compound	symmetry	system	theory	remark	result
α-quartz SiO2	#154	aluminum-hydrogen pair (Al_Si–H_i), charge +1, spin 1/2, about C1 symmetry, nucleus: O with 1 Si at 1.67 Å and 1 Al at 1.76 Å, with the most spin	r²SCAN on HSE06 geometries	HSE06, which gave the structure, may spread the hole too far	electric quadrupole interaction constant eQV_zz/h of O-17 -5.86 MHz; spin density integrated over the atom's Voronoi cell 0.436 electrons
H-Si(100) surface (2×1, 1 H on each dimer atom)	-	etch step (*Si)2(*SiH)SiF + HF(g) + H2O(g) → (*Si)2SiF2 + *SiH2 + H2O(g) (HF breaking the Si-Si dimer bond, with H2O as the proton's relay; biaxially strained by +2%), A_cell = 1.23 nm²	r²SCAN+rVV10	not checked against measurements	energy of co-adsorption of both molecules prior to reaction (exothermic negative) -0.85 eV; energy of the separated products relative to the separated reactants -1.65 eV; final-state energy relative to the separated reactants (products still adsorbed) -1.90 eV; desorption energy E_des of the volatile product 0.25 eV
gas-phase dissociative electron attachment e⁻ + PtMe3(OH) → PtMe2(OH) + CH3⁻	-	-	ωB97M-V//ωB97X-D3(BJ)	not checked against measurements	thermochemical threshold E_th(0 K) 2.02 eV
gas-phase atomization of AgI to Ag + I	-	-	B2GP-PLYP-D3(BJ)//ωB97X-D3(BJ)	not checked against measurements; includes a large, rough spin-orbit shift	bond dissociation energy D_0 2.37 eV
polar orthorhombic (Pca21) Hf0.5Zr0.5O2 with La on 6.25% of the cation sites and compensating vacancies on 1.56% of the O sites	-	(001) film biaxially strained by +2%, one Hf15Zr15La2O63 SQS, P reversal in 32 f.u., lowest path found, path unconstrained	r²SCAN+rVV10	not checked against measurements	ΔE_sw (switching barrier) 38.8 meV per formula unit
SiCl3CH3 on W(110)	-	-	detailed balance with unit sticking on r²SCAN+rVV10//rev-vdW-DF2	the same calculation in rev-vdW-DF2 missed its lab check on binding energies	base-10 logarithm of the desorption rate constant in s⁻¹ at 200 °C 8.5; base-10 logarithm of the desorption rate constant in s⁻¹ at 300 °C 9.7; base-10 logarithm of the desorption rate constant in s⁻¹ at 400 °C 10.6
clean Ru(0001)	-	etch step NF3(g) → F (on 2 Ru) + 2 F (each on 3 Ru) + N (on 1 Ru) (NF3 breaking its N-F bond), 1.01 nm² slab cell	r²SCAN+rVV10	not checked against measurements	intrinsic activation energy (relative to the adsorbed reactant) 0.01 eV; energy of the TS referenced to the separated reactants -0.62 eV; E_b,rev 6.74 eV; overall barrier (largest rise from any state to a later one) 0.01 eV
S-atom loss on electron ionization of gaseous WSCl4 (products: WCl4⁺ + S + 2 e⁻)	-	-	PBE0-D3(BJ)//ωB97X-D3(BJ)	not checked against measurements	thermochemical threshold E_th(0 K) 12.09 eV
initially unpassivated molybdenum (100) surface with nitrogen adsorbed to an areal density of 2.5 atoms/nm²	-	reaction NH3(g) → N(surface) + 3/2 H2(g), 0.79 nm² slab cell	r²SCAN+rVV10	this method missed its lab check; r2SCAN+rVV10's magnetism here may be an artefact	mean differential reaction energy over the range from zero to this coverage -1.65 eV
GaN	-	hydrogen at an interstitial site, +1 charge state, 1 × 10²⁰ defects per cm³, at 300 K within the relaxation time approximation, excluding scattering by free carriers	r²SCAN + T-matrix and Boltzmann transport	this method missed its lab check on dopants that give free carriers; the defect's scattering is probably a little low; rough, as an atom is too loosely held to be harmonic	phonon frequency at 50% cumulative lattice thermal conductivity 2.7 THz; mean free path below which phonons carry 50% of the heat 250 nm
asymmetric 44.4° grain boundary (1 -11 5)/(-1 -1 1) (Σ21) in CsCl-type RhAl	-	-	RPBE	not checked against measurements	grain-boundary energy γ_GB 1.43 J/m^2
Zn-doped monoclinic Hf0.5Zr0.5O2 (P21/c) with Zn on 3.12% of cation sites and charge-compensating vacancies on 1.56% of O sites	-	ε_xx = ε_yy = 0% referred to the polar phase's (111) plane, this phase's own lowest-energy orientation, one SQS realization, Zr16Hf15ZnO63	LDA	not checked against measurements; the monoclinic phase is strongly distorted	shortest axis of the pseudocubic unit cell 5.025 angstrom; b_pc (a_pc ≤ b_pc ≤ c_pc) 5.130 angstrom; long-axis lattice parameter of the pseudocubic cell 5.324 angstrom
Cu	#225	random substitution of copper by phosphorus, c = 5.8/100 per lattice site	PBEsol	-	g(E_F), electronic density of states per atom at the Fermi level 0.30 states/(eV atom)
RuAl	Pm-3m	in biaxial tension in (100), equal strains in the plane, free along its normal	r2SCAN	run without spin, though a magnetic state lies lower at the highest stress	true stress averaged over the two in-plane directions at ε_biax = 0.8% 2.78 GPa; true stress averaged over the two in-plane directions at ε_biax = 2% 6.73 GPa; true stress averaged over the two in-plane directions at ε_biax = 4% 12.9 GPa; true stress averaged over the two in-plane directions at ε_biax = 6% 18.5 GPa; true stress averaged over the two in-plane directions at ε_biax = 8% 23.3 GPa; true stress averaged over the two in-plane directions at ε_biax = 10% 27.3 GPa
nitrogen incorporated in place of oxygen in an amorphous In-Zn-O network (In-to-Zn ratio of 1 to 2)	-	E_F at the CBM, chemical potentials referenced to ½N2 and ½O2	HISS	a learned potential made the glass; not checked against measurements, and a related check on crystals missed	standard deviation of the site-dependent formation energy for the charge state q = +1 0.41 eV; standard deviation of the site-dependent formation energy for the charge state q = -1 0.29 eV
Langmuir–Hinshelwood step TiBr2* + H* → TiBr* + HBr* on the Al-terminated (110) face of γ-TiAl	-	-	rev-vdW-DF2	-	titanium-bromine distance in the activated complex (bond being broken) 4.23 angstrom; Br···H distance in the TS geometry (bond making) 1.62 angstrom; modulus of the imaginary harmonic frequency of the transition structure on a rigid slab 126 cm-1; net Bader charge of the adsorbate at the transition state -0.28 e; ZPE correction to E_a,fwd -0.09 eV
wurtzite AlN containing 33.3 at.% gadolinium relative to total cations	-	(0001) film biaxially strained by -2%, one Al32Gd16N48 SQS, P reversal in 48 f.u., lowest path found, path unconstrained	r2SCAN	not checked against measurements	ΔE_sw (switching barrier) 16.6 meV per formula unit
Sc2Ir5SiB2	#127	cell and coordinates from the r²SCAN meta-GGA	r²SCAN + spin-orbit coupling	-	areal ballistic conductance for transport normal to the (001) plane 0.559 ×10¹⁵ S/m²; areal ballistic conductance for transport normal to the (100) plane 0.150 ×10¹⁵ S/m²; areal ballistic conductance for transport normal to the (110) plane 0.150 ×10¹⁵ S/m²; areal ballistic conductance for transport normal to the (101) plane 0.530 ×10¹⁵ S/m²; areal ballistic conductance for transport normal to the (111) plane 0.505 ×10¹⁵ S/m²
bulk MgCl2	R-3m	etch reaction MgCl2(s) + 2 Hhfac(g) → Mg(hfac)2(g) + 2 HCl(g)	r²SCAN+rVV10	-	net reaction energy per atom removed 1.23 eV
hydroxylated α-Al2O3(0001), with 15.3 bridging OH per nm²	-	band of the bend of OH bonded to two Al (the 4th highest in wavenumber of 4 such; 3 modes per cell) at the reacting site after the step O-H* + Hf(MeCp)2Me(OMe) → O-Hf(MeCp)2(OMe)* + CH4, 1.4 nm² cell	PBEsol	not checked against measurements; the product may have lower forms; less sure, as it couples to atoms that were held	IR intensity per cell from the dynamic dipole normal to the surface 18 km/mol
one Sr atom on free-standing monolayer 1T-SnS2 with one S vacancy in the upper face	-	where it lands from above, in a periodic sheet of 47 atoms	HSE06+rVV10 on r²SCAN+rVV10 geometries	-	energy of the highest occupied state referenced to the atom-side vacuum level -5.34 eV; lowest unoccupied level relative to vacuum on the atom side -4.01 eV
CoF(CO)⁺ formation via neutral loss of CO from CoF(CO)2⁺ in the gas phase	-	-	ωB97M-V//ωB97X-D3(BJ)	not checked against measurements	reaction energy for dissociation at 0 K 1.16 eV
Si-terminated PtSi(011) slab (axes b < a < c) carrying adsorbed CH2CCHCCH	-	-	detailed balance with unit sticking on r²SCAN+rVV10//rev-vdW-DF2	the same calculation in rev-vdW-DF2 missed its lab check on binding energies	base-10 logarithm of the desorption rate constant in s⁻¹ at 200 °C -20.6; base-10 logarithm of the desorption rate constant in s⁻¹ at 300 °C -13.8; base-10 logarithm of the desorption rate constant in s⁻¹ at 400 °C -9.0
hydroxylated m-HfO2(-111) with 2.3 terminal and 2.3 bridging OH groups per nm²	-	reaction O-H* + O-Hf(NMe2)3* → (O)2Hf(NMe2)2* + HNMe2 (later ligand exchange; following O-H* + Hf(NMe2)4 → O-Hf(NMe2)3* + HNMe2; the grafted Hf is bonded to two O of the surface), in-plane supercell area 1.31 nm²	transition-state theory on ωB97M-V//r²SCAN+rVV10	r2SCAN+rVV10 missed its lab check on barriers; the products lie above the transition state	log10 of the rate coefficient for crossing the barrier, in s⁻¹, at 100 °C -5.2; log10 of the rate coefficient for crossing the barrier, in s⁻¹, at 200 °C -1.3; log10 of the rate coefficient for crossing the barrier, in s⁻¹, at 300 °C 1.3; log10 of the rate coefficient for crossing the barrier, in s⁻¹, at 400 °C 3.1
amorphous In-Ga-Zn oxide (In:Ga:Zn = 4:1:1)	-	In atom (neighbours O at 2.13, 2.15, 2.17 and 2.24 Å; H at 1.77 Å; nearest metal In at 3.08 Å; 1.77 Å from the defect) at interstitial H (charge -1; as H on metal; nearest metals In at 1.8 Å, In at 2.5 Å, In at 2.9 Å, Zn at 3.3 Å and Zn at 3.5 Å)	HSE06 ΔSCF on r²SCAN geometries	not checked against measurements; a learned potential made the glass; usually not the lowest form at this charge; includes a lasting rearrangement of the glass; without the cell's charged background, about 0.2 eV higher per unit of positive charge	In 3d binding energy relative to the average for indium in the defect-free film -0.26 eV
InAs	-	iridium atom occupying an indium lattice site, μ_i = μ_i(pure element) for every species	r²SCAN+rVV10 with HSE06 band edges	not checked against measurements	formation energy with the Fermi level at midgap 2.14 eV; preferred defect charge q with the electron chemical potential at mid-gap 1 e
amorphous carbon-doped silicon oxide (SiCOH) with a methyl/Si molar ratio of unity (represented by Si22C22O33H66)	-	reaction Si-O + HCl → Si-Cl + H-O of one molecule with one Si-O bond, single typical site: bond length 1.63 Å, Si under attack with 3 O and 1 C neighbors, departing O with 2 Si neighbors and a bond angle of 145°	transition-state theory on r²SCAN+rVV10	not checked against measurements; the glass is a bond-switching model; may be several orders of magnitude too high; rough, as the saddle's unstable mode wasn't resolved; no tunnelling or back reaction	decadic logarithm of the rate coefficient in s⁻¹ for a molecule in the site neighbouring the bond at 25 °C -19.0; log10 of the reaction rate per bond in s⁻¹ at 25 °C, in equilibrium with the gas at 1 bar -19.0
the aqueous cleavage of the B-N bond of B(NH2)(OH)-NHB(NH2)2 (a cluster model of boron nitride) by HF2⁻	-	3 further explicit waters, etchant at 1 mol/L, associative path	ωB97M-V/C-PCM//B3LYP-D4	this method missed its lab check; the change with temperature is unreliable	common logarithm of the transition-state theory (TST) rate per bond per second in 1 molar etchant at 80 °C 1.3
TiN	Fm-3m	free-standing 0.49 nm diameter [110] nanowire, 6 atoms per repeat, as Ti3N3	PBEsol on rescaled r²SCAN geometries	not checked against measurements	energy ΔE above the bulk crystalline phase (T = 0 K) 1.448 eV atom⁻¹; effective surface energy γ_eff at 0 K (excess energy per nominal area) 3.05 J/m^2
a-MoO3 with 4.1 OH/nm² (Mo native oxide model)	-	HfCl4 adsorbed on a full inhibitor layer of (dimethylamino)trimethylsilane (bound by SiMe3(NMe2) + H* → SiC3H9* + C2H7N; 2.7 per nm²), less one molecule per cell,, in-plane cell area 1.46 nm², pressure of the gas 10 Pa	transition-state theory on ωB97M-V//r²SCAN+rVV10	not checked against measurements; one patch of a glass that a learned potential made; with estimated vibrations	log10 of the equilibrium fractional coverage by the intact molecule at 250 °C, ignoring reactions -1.5
gaseous ZrHCl	-	name: chlorohydridozirconium	ωB97M-V//ωB97X-D3(BJ)	-	energy of the optimised cation relative to the vertically ionised molecule -0.18 eV; E(anion//anion) − E(anion//neutral) -0.13 eV
WO2Cl2(g) + 2 SiCl4(g) + 7 H2(g) → WSi2(s) + 10 HCl(g) + 2 H2O(g)	-	-	rev-vdW-DF2	this method missed its lab check, putting depositions too far uphill	electronic energy of reaction 5.74 eV; Gibbs free energy of reaction at 200 °C and 1 bar partial pressure of each gas 4.42 eV; Gibbs free energy of reaction at 300 °C and 1 bar partial pressure of each gas 4.06 eV; Gibbs free energy of reaction at 400 °C and 1 bar partial pressure of each gas 3.72 eV